Simulation summary

r2SCAN+rVV10 with HSE06 band edges gives In vacancy in HgInAsSe (R3m) (in the growth that favours it most) a defect formation energy ΔH_D,q (q = +1, E_F = E_V) of 2.05 eV, a defect formation energy ΔH_D,q (q = 0, E_F = E_V) of 2.25 eV and a defect formation energy ΔH_D,q (q = -1, E_F = E_V) of 2.98 eV.
DFT-r2SCAN gives the (001) surface of Ba(PF6)F (P-1) (ending in half a plane of F over F and F, from the bulk band edges) a valence band maximum below the vacuum level of 8.48 eV.
DFT-HSE06 predicts that a Se monovacancy in Mg3TeSe2 (Cc) (site at 0.39 0.25 0.63, multiplicity 4, Wyckoff letter a) has a (2+/0) defect level above the top of the valence band of 1.68 eV, a (2+/0) defect level below the bottom of the conduction band of 1.57 eV, a (0/-) defect level above the top of the valence band of 3.12 eV and a (0/-) defect level below the bottom of the conduction band of 0.12 eV.
DFT-HSE06 gives a defect pair of a F interstitial and substitutional S in diamond cubic silicon (Fd-3m) a spin magnetic moment in the +1 charge state of 0 Bohr magnetons and a spin magnetic moment in the 0 charge state of 1 Bohr magnetons.
DFT-HSE06 predicts that Mg vacancy in MgSeO4 (Cmcm) has a (2+/0) defect level above the top of the valence band of 0.12 eV, a (2+/0) defect level below the bottom of the conduction band of 5.22 eV, a (0/-) defect level above the top of the valence band of 1.16 eV, a (0/-) defect level below the bottom of the conduction band of 4.18 eV, a (-/2-) defect level above the top of the valence band of 1.80 eV and a (-/2-) defect level below the bottom of the conduction band of 3.55 eV.
DFT-HSE06 predicts that a vacancy of Al next to interstitial H in α-Al2O3 (R-3c) (remark: the host may rearrange around v_Al–H_i(-4); v_Al–H_i(-4) may not be converged) has a metastable (3-/4-) defect level above the top of the valence band of 5.83 eV and a metastable (3-/4-) defect level below the bottom of the conduction band of 2.28 eV.
r2SCAN with HSE06 band edges gives Zr incorporated on the Y sublattice in YBO2Se (Cmc21) an emission FWHM at 300 K for hole capture in charge state 0 of 0.45 eV.
r2SCAN+rVV10 with HSE06 band edges predicts that Si incorporated on the Ga sublattice in chalcopyrite-ordered InGaAs2 (remark: further charges may be stable) has a (+/0) defect level above the top of the valence band of 0.86 eV and a (+/0) defect level below the bottom of the conduction band of 0.00 eV.